DFT results

According to PBEsol ΔSCF on HSE06 geometries, an In atom (bonded to 7 O at 2.08 to 2.48 Å; 4.8 Å into the amorphous In3GaZn2O8 from the interface) in a stack of a-HfO2 on a-In3GaZn2O8 (remark: atoms' shifts narrowly missed their lab check; one small model of the interface) has an In 3d CLS vs. mean BE inside a-In3GaZn2O8 of -0.35 eV, an In 3d binding energy shift without final-state screening, measured from the average line inside the amorphous In3GaZn2O8 of -0.35 eV and a final-state (relaxation) component of the In 3d chemical shift referenced to the mean peak position inside the amorphous In3GaZn2O8 of 0.00 eV. According to HSE06 ΔSCF on r2SCAN geometries, the Hf-O pair (Hf_{In}–O_{i}) in cubic In2O3 (charge -1, on the In site with 6 O at 2.13 to 2.23 Å, atom: In with 7 O at 2.14 to 2.59 Å, 2.1 Å from the defect) (remark: such values missed their lab check, which had only other elements) has an In 3d core-level shift relative to the same site in the perfect crystal of -0.58 eV and an In 3d core-level shift with respect to the site-averaged pristine bulk value of -0.57 eV. According to r2SCAN ΔSCF, an In atom (with a share of the trapped electrons; neighbours O at 2.13, 2.14, 2.18 and 2.49 Å; nearest metal In at 2.82 Å; 5.17 Å from the defect) at interstitial H (charge -1; as a hydroxyl; nearest metals In at 2.4 Å, Zn at 2.5 Å, In at 2.5 Å, In at 2.8 Å and In at 2.9 Å) in a-InGaZnO (In:Ga:Zn = 4:1:1) (remark: not checked against measurements; a learned potential made the glass; metals trap two of the electrons, and in HSE06 such forms are almost never as stable as charge +1; includes a lasting rearrangement of the glass; without the cell's charged background, about 0.2 eV higher per unit of positive charge) has a ΔE_B(In 3d) with respect to the pristine-film In average of -0.35 eV. At the r2SCAN ΔSCF level, an In atom (with a share of the trapped electrons; neighbours O at 2.10, 2.14, 2.33 and 2.48 Å; nearest metal Zn at 2.66 Å; 2.98 Å from the defect) at interstitial H (charge -1; as a hydroxyl; nearest metals Zn at 2.5 Å, In at 2.6 Å, Zn at 2.6 Å, In at 3.0 Å and Zn at 3.0 Å) in underdense amorphous InGaZnO4 of density 4.75 g/cm³ (remark: not checked against measurements; a learned potential made the glass; it may ionize in a larger cell; metals trap two of the electrons, and in HSE06 such forms are almost never as stable as charge +1; without the cell's charged background, about 0.2 eV higher per unit of positive charge) shows a ΔE_B(In 3d) with respect to the pristine-film In average of -0.91 eV. According to HSE06 ΔSCF, an In atom (bonded to 5 O at 2.02 to 2.34 Å; 3.7 Å from the defect's centre; 1.3 Å into the amorphous InGaZnO4 from the interface) at N on O's site with added H (charge +4; spin moment 2 μB; 2.6 Å into the amorphous InGaZnO4 from the interface) in a stack of model 2 of an amorphous SiO2 film on amorphous InGaZnO4 (remark: atoms' shifts narrowly missed their lab check; one small model of the interface; the mean of any spin-split line; includes a wider rearrangement of the stack) has an In 3d chemical shift relative to the same atom in the absence of the defect of 1.48 eV. At the HSE06 ΔSCF on r2SCAN geometries level, an In atom (neighbours O at 2.05, 2.15, 2.21 and 2.50 Å; H at 1.78 Å; nearest metal Zn at 3.31 Å; 1.78 Å from the defect) at an O vacancy holding one H (charge +1; as H on metal; the missing O was bonded to 2 In and 1 Ga; nearest metals In at 2.0 Å, In at 2.4 Å, Ga at 2.4 Å, Ga at 3.2 Å and Zn at 3.5 Å) in amorphous In-Ga-Zn oxide (In:Ga:Zn = 3:1:2) (remark: not checked against measurements; a learned potential made the glass; without the cell's charged background, about 0.2 eV higher per unit of positive charge) shows a ΔE_B(In 3d) with respect to the pristine-film In average of 0.16 eV. According to r2SCAN ΔSCF, the nearest metal to an H on metal at interstitial H (charge -1) in amorphous In-Ga-Zn oxide (In:Ga:Zn = 3:1:1) (remark: not checked against measurements; a learned potential made the glass; without the cell's charged background, about 0.2 eV higher per unit of positive charge; most sites include a lasting rearrangement of the glass; most sites probably have a lower form) has a mean In 3d core-level binding-energy shift over 10 In sites (relative to the In mean in the defect-free film) of -0.14 eV, a lowest shift in In 3d core-electron binding energy (ΔCEBE) among 10 indium sites, measured from the indium mean in the defect-free film of -0.45 eV, a highest indium 3d binding-energy shift among the 10 sites occupied by indium, with that element's mean in the defect-free film taken as zero of 0.13 eV, a mean In 3d binding-energy shift of the 3 sites coordinated by 4 O and 1 H, referenced to the mean for In in the defect-free film of 0.00 eV and a mean In 3d binding-energy shift of the 7 sites coordinated by 5 O and 1 H, referenced to the mean for In in the defect-free film of -0.21 eV. According to HSE06 ΔSCF on r2SCAN geometries, an In atom (neighbours O at 2.16, 2.18, 2.22, 2.23, 2.46 and 2.53 Å; H at 1.78 Å; nearest metal Zn at 2.97 Å; 1.78 Å from the defect) at interstitial H (charge -1; as H on metal; nearest metals In at 1.8 Å, In at 2.1 Å, Zn at 2.3 Å, In at 3.2 Å and In at 3.3 Å) in a-InGaZnO (In:Ga:Zn = 5:1:3) (remark: not checked against measurements; a learned potential made the glass; usually not the lowest form at this charge; includes a lasting rearrangement of the glass; without the cell's charged background, about 0.2 eV higher per unit of positive charge) has a ΔE_B(In 3d) with respect to the pristine-film In average of -0.42 eV. At the HSE06 ΔSCF on r2SCAN geometries level, an In atom (neighbours O at 2.09, 2.12, 2.14 and 2.20 Å; H at 1.85 Å; nearest metal Zn at 2.97 Å; 1.85 Å from the defect) at an O vacancy holding one H (charge +1; as H on metal; the missing O was bonded to 1 In, 1 Ga and 2 Zn; nearest metals Zn at 1.6 Å, In at 2.0 Å, Ga at 2.5 Å, Zn at 3.1 Å and Zn at 3.3 Å) in a-InGaZnO (In:Ga:Zn = 1:1:2) (remark: not checked against measurements; a learned potential made the glass; includes a lasting rearrangement of the glass; without the cell's charged background, about 0.2 eV higher per unit of positive charge) shows a ΔE_B(In 3d) with respect to the pristine-film In average of 0.02 eV. According to HSE06 ΔSCF on r2SCAN geometries, an In atom (with a share of the trapped electrons; neighbours O at 2.16, 2.17, 2.23, 2.28 and 2.31 Å; nearest metal Ga at 2.87 Å; 2.14 Å from the defect) at an O vacancy (charge 0; the missing O was bonded to 2 In, 1 Ga and 1 Zn; nearest metals Ga at 1.7 Å, In at 2.1 Å, In at 2.4 Å, Zn at 2.7 Å and Zn at 2.9 Å) in amorphous In-Ga-Zn oxide (In:Ga:Zn = 2:1:3) (remark: not checked against measurements; a learned potential made the glass; it may ionize in a larger cell) has a ΔE_B(In 3d) with respect to the pristine-film In average of -0.80 eV. According to LAK ΔSCF on r2SCAN geometries, an In atom (with a share of the trapped electrons; neighbours O at 2.14, 2.16 and 2.22 Å; nearest metal In at 2.72 Å; 3.39 Å from the defect) at interstitial H (charge -1; as a hydroxyl; nearest metals Zn at 2.5 Å, Zn at 2.6 Å, Ga at 2.7 Å, In at 2.8 Å and Ga at 3.0 Å) in a-InGaZnO (In:Ga:Zn = 2:1:1) (remark: not checked against measurements; a learned potential made the glass; the structure isn't a minimum in HSE06; metals trap two of the electrons, and in HSE06 such forms are almost never as stable as charge +1; includes a lasting rearrangement of the glass; without the cell's charged background, about 0.2 eV higher per unit of positive charge) has a ΔE_B(In 3d) with respect to the pristine-film In average of 0.00 eV. According to HSE06 ΔSCF on r2SCAN geometries, an In atom (neighbours O at 2.05, 2.15, 2.19, 2.19, 2.35 and 2.64 Å; nearest metal Ga at 3.04 Å; 3.16 Å from the defect) at interstitial H (charge +1; as a hydroxyl; nearest metals In at 2.5 Å, In at 2.7 Å, In at 2.7 Å, Ga at 2.8 Å and Ga at 2.9 Å) in a-In-Ga-O (cation ratio In:Ga = 3:1) (remark: not checked against measurements; a learned potential made the glass; includes a lasting rearrangement of the glass; without the cell's charged background, about 0.2 eV higher per unit of positive charge) has a ΔE_B(In 3d) with respect to the pristine-film In average of 0.12 eV.